First-principles data

crystal; space group; functional; orientationally averaged effective hole mass (harmonic average) [m0]
PbHfO3; No. 87; GGA-PBE; 1.240